{"compound": "amorphous Ga2O3", "system": "Ga atom (bonded to 5 O; 3.79 Å from the defect) at interstitial H (charge +1; as a hydroxyl; nearest metals Ga at 2.3 Å, Ga at 2.4 Å, Ga at 2.7 Å, Ga at 2.7 Å and Ga at 3.0 Å)", "method": "DFT (r2SCAN)", "remark": "such values missed their lab check; a learned potential made the glass; the sign means little, as η is near 1", "quadrupole coupling C_Q of ⁷¹Ga [MHz]": -20.0, "field-gradient asymmetry η": 0.95}
{"compound": "amorphous In-Ga-Zn-O (In:Ga:Zn = 1:4:1)", "system": "Ga atom (bonded to 4 O and 1 H; to 5 O without the defect; 1.90 Å from the defect) at an O vacancy holding two H (charge +2; as one H on metal and a hydroxyl; the missing O was bonded to 2 Ga and 1 Zn; nearest metals Ga at 1.8 Å, Ga at 1.9 Å, Zn at 2.6 Å, Ga at 2.9 Å and Ga at 3.7 Å)", "method": "DFT (r2SCAN)", "remark": "such values missed their lab check; a learned potential made the glass", "quadrupole coupling C_Q of ⁷¹Ga [MHz]": 24.2, "field-gradient asymmetry η": 0.78}
{"compound": "amorphous Ga-Zn oxide (Ga:Zn = 5:1)", "system": "Ga atom (bonded to 5 O; to 4 O without the defect; 2.35 Å from the defect) at interstitial H (charge +1; as a hydroxyl; nearest metals Ga at 2.3 Å, Ga at 2.4 Å, Ga at 2.7 Å, Ga at 2.9 Å and Ga at 3.1 Å)", "method": "DFT (r2SCAN)", "remark": "such values missed their lab check; a learned potential made the glass", "quadrupole coupling C_Q of ⁷¹Ga [MHz]": -9.7, "field-gradient asymmetry η": 0.69}
{"compound": "amorphous In-Ga-Zn-O (In:Ga:Zn = 2:3:1)", "system": "Ga atom (bonded to 4 O; 3.51 Å from the defect) at an O vacancy holding two H (charge 0; as two H on metals; the missing O was bonded to 2 In and 1 Ga; nearest metals Ga at 1.8 Å, In at 2.1 Å, In at 2.5 Å, Ga at 3.0 Å and Zn at 3.0 Å)", "method": "DFT (r2SCAN)", "remark": "such values missed their lab check; a learned potential made the glass; the sign means little, as η is near 1", "quadrupole coupling C_Q of ⁷¹Ga [MHz]": 12.7, "field-gradient asymmetry η": 0.93}
{"compound": "amorphous In-Ga mixed oxide with a molar In-to-Ga ratio of 1:5", "system": "Ga atom (bonded to 4 O; 3.02 Å from the defect) at an O vacancy (charge 0; the missing O was bonded to 1 In and 2 Ga; nearest metals In at 1.8 Å, Ga at 1.8 Å, Ga at 3.0 Å, Ga at 3.1 Å and Ga at 3.5 Å)", "method": "LAK on r²SCAN geometries", "remark": "such values missed their lab check; a learned potential made the glass", "quadrupole coupling C_Q of ⁷¹Ga [MHz]": 25.2}
{"compound": "amorphous Ga-Zn oxide (Ga:Zn = 1:1)", "system": "Ga atom (bonded to 5 O at 1.81 to 2.15 Å), defect-free, quenched sample 8", "method": "r²SCAN with semicore states", "remark": "such values missed their lab check; a learned potential made the glass", "quadrupole coupling C_Q of ⁷¹Ga [MHz]": 18.3}
{"compound": "amorphous In-Ga-Zn-O (In:Ga:Zn = 3:2:1)", "system": "Ga atom (bonded to 4 O; 3.27 Å from the defect) at interstitial H (charge -1; as H on metal; nearest metals In at 1.8 Å, In at 1.9 Å, Zn at 3.0 Å, In at 3.2 Å and Ga at 3.2 Å)", "method": "LAK on r²SCAN geometries", "remark": "such values missed their lab check; a learned potential made the glass; usually not the lowest form at this charge; includes a lasting rearrangement of the glass", "quadrupole coupling C_Q of ⁷¹Ga [MHz]": 21.3}
{"compound": "amorphous In-Ga-Zn oxide (In:Ga:Zn = 10:1:1)", "system": "Ga atom (bonded to 5 O at 1.91 to 2.02 Å), defect-free, quenched sample 6", "method": "r²SCAN with semicore states", "remark": "such values missed their lab check; a learned potential made the glass; the sign means little, as η is near 1", "quadrupole coupling C_Q of ⁷¹Ga [MHz]": 20.4}
{"compound": "amorphous Ga-Zn mixed oxide with a molar Ga-to-Zn ratio of 2:1", "system": "Ga atom (bonded to 5 O; 3.68 Å from the defect) at an O vacancy (charge 0; the missing O was bonded to 2 Ga and 1 Zn; nearest metals Ga at 1.4 Å, Zn at 1.7 Å, Ga at 1.8 Å, Zn at 3.3 Å and Ga at 3.5 Å)", "method": "DFT (r2SCAN)", "remark": "such values missed their lab check; a learned potential made the glass", "quadrupole coupling C_Q of ⁷¹Ga [MHz]": -9.8, "field-gradient asymmetry η": 0.77}
{"compound": "amorphous In-Ga mixed oxide with a molar In-to-Ga ratio of 1:2", "system": "Ga atom (bonded to 6 O; to 5 O without the defect; 3.86 Å from the defect) at an O vacancy holding one H (charge -1; as H on metal; the missing O was bonded to 1 In and 3 Ga; nearest metals Ga at 1.7 Å, Ga at 1.9 Å, Ga at 2.2 Å, In at 2.5 Å and Ga at 3.4 Å)", "method": "LAK on r²SCAN geometries", "remark": "such values missed their lab check; a learned potential made the glass; it may ionize in a larger cell; metals trap two of the electrons, and in HSE06 such forms are almost never as stable as charge +1", "quadrupole coupling C_Q of ⁷¹Ga [MHz]": 14.2}
{"compound": "amorphous In-Ga-Zn-O (In:Ga:Zn = 1:1:2)", "system": "Ga atom (bonded to 4 O; 2.67 Å from the defect) at interstitial H (charge +1; as a hydroxyl; nearest metals Ga at 2.5 Å, Zn at 2.6 Å, Ga at 2.7 Å, In at 2.7 Å and In at 2.8 Å)", "method": "DFT (r2SCAN)", "remark": "such values missed their lab check; a learned potential made the glass; includes a lasting rearrangement of the glass", "quadrupole coupling C_Q of ⁷¹Ga [MHz]": 16.1, "field-gradient asymmetry η": 0.76}
{"compound": "amorphous In-Ga-Zn-O (In:Ga:Zn = 1:3:2)", "system": "Ga atom (bonded to 4 O at 1.83 to 1.89 Å), defect-free, quenched sample 6", "method": "r²SCAN with semicore states", "remark": "such values missed their lab check; a learned potential made the glass; the sign means little, as η is near 1", "quadrupole coupling C_Q of ⁷¹Ga [MHz]": -15.4}